Computed values

crystal, symmetry, system, functional, result
Na2GaI3, C2/m, Immm site ordering, DFT (LDA), computed band gap 2.5 eV
FeNi2Au, R-3m, +1.5% biaxial strain in the (0001) plane, EAM (force field), "energy relative to the unstrained cell 3.583 meV/atom; mean in-plane stress, positive in tension 2.843 GPa"